clean AlN(10-10), reaction H2O(g) → OH* + H* (dissociative adsorption; OH goes to the Al atom and H to the N atom) at two top atoms that face each other across a trough (bare Al and bare N), 1.23 nm² cell by r2SCAN+rVV10 -> length of the new O-Al bond in the product 1.75 Å, length of the new H-N bond in the product 1.03 Å